Simulation summary

An O atom (bonded to 3 Ga; 2.65 Å from the defect) at an O vacancy holding two H (charge 0; as two H on metals; the missing O was bonded to 3 Ga; nearest metals Ga at 1.9 Å, Ga at 1.9 Å, Ga at 2.1 Å, Ga at 3.1 Å and Ga at 3.6 Å) in indium gallium oxide (amorphous, 1 In per 5 Ga) was studied in DFT-r2SCAN (remark: not checked against measurements; a learned potential made the glass; with the core hole its sign may differ), where its initial-state contribution to the O 1s binding energy shift from the average over O atoms in the defect-free film equals -0.48 eV and its defect-induced initial-state shift in the O 1s binding energy of the same atom equals 0.06 eV.

An O atom (bonded to 1 In and 2 Ga; 2.89 Å from the defect) at interstitial H (charge -1; as H on metal; nearest metals Ga at 1.6 Å, Zn at 1.8 Å, Ga at 2.8 Å, Ga at 2.9 Å and Ga at 3.0 Å) in non-crystalline In–Ga–Zn oxide with [In]:[Ga]:[Zn] = 1:4:1 was studied in DFT-r2SCAN (remark: not checked against measurements; a learned potential made the glass; usually not the lowest form at this charge; without the cell's charged background, about 0.2 eV higher per unit of positive charge; with the core hole its sign may differ), where its initial-state contribution to the O 1s binding energy shift from the average over O atoms in the defect-free film equals 0.07 eV and its defect-induced initial-state shift in the O 1s binding energy of the same atom equals -0.12 eV.

An O atom (bonded to 2 Ga and 1 Zn; 3.25 Å from the defect) at an O vacancy holding one H (charge +1; as H on metal; the missing O was bonded to 1 Ga and 3 Zn; nearest metals Ga at 1.8 Å, Zn at 2.3 Å, Zn at 2.4 Å, Zn at 2.5 Å and Zn at 3.6 Å) in gallium zinc oxide (amorphous, 1 Ga per 2 Zn) was studied in DFT-r2SCAN (remark: not checked against measurements; a learned potential made the glass; without the cell's charged background, about 0.2 eV higher per unit of positive charge; with the core hole its sign may differ), where its initial-state contribution to the O 1s binding energy shift from the average over O atoms in the defect-free film equals -0.20 eV and its defect-induced initial-state shift in the O 1s binding energy of the same atom equals -0.12 eV.

Within DFT-r2SCAN, an O atom (bonded to 2 In, 1 Ga and 1 Zn; 2.64 Å from the defect) at an O vacancy (charge +2; the missing O was bonded to 2 In and 1 Ga; nearest metals Ga at 2.4 Å, In at 2.4 Å, In at 2.4 Å, Zn at 3.0 Å and In at 3.6 Å) in amorphous In-Ga-Zn oxide (In:Ga:Zn = 1:2:1) (remark: not checked against measurements; a learned potential made the glass; without the cell's charged background, about 0.2 eV higher per unit of positive charge; with the core hole its sign may differ) is found to have an initial-state contribution to the O 1s binding energy shift from the average over O atoms in the defect-free film of -0.12 eV and a defect-induced initial-state shift in the O 1s binding energy of the same atom of 0.33 eV.